Computed values

cubic dititanium carbide, neutral C vacancy, 24-atom cell / DFT-PBEsol / average DOS within approximately ±0.4 eV of the Fermi level: 0.720 states/eV per atom
TaNiSi (space group F-43m) / revPBE / average DOS within approximately ±0.4 eV of the Fermi level: 0.685 states/eV per atom
Mo2Ga5 (space group P4/mbm, no. 127) / DFT-PBE / average DOS within approximately ±0.4 eV of the Fermi level: 0.491 states/eV per atom
HfTa2NbC4 (space group Cmmm), neutral Hf vacancy, 32-atom cell / DFT-r2SCAN / average DOS within approximately ±0.4 eV of the Fermi level: 0.254 states/eV per atom
InCu3O2 (space group R-3m, no. 166), Cu-site Pb, 16.7% Pb / DFT-PBE (remark: doubtful) / average DOS within approximately ±0.4 eV of the Fermi level: 0.217 states/eV per atom
YCu (space group Pm-3m) / DFT (LDA) / average DOS within approximately ±0.4 eV of the Fermi level: 0.733 states/eV per atom
Hf10CuSn7 (space group P-31m, no. 162), neutral Hf vacancy (14-fold site), 36-atom cell / DFT-PBE / average DOS within approximately ±0.4 eV of the Fermi level: 0.607 states/eV per atom
Ta3W4 (space group R3, no. 146), neutral W antisite on the Ta site, 35-atom cell / r²SCAN+D3(BJ) / average DOS within approximately ±0.4 eV of the Fermi level: 0.531 states/eV per atom